Calculated properties

Dy6Zn23 in Fm-3m was studied in DFT (r2SCAN), where its plasma frequency equals 3.18 eV, its rms Fermi velocity equals 4.57 ×10⁵ m/s and its resistivity times mean free path equals 24.4 ×10⁻¹⁶ Ω m².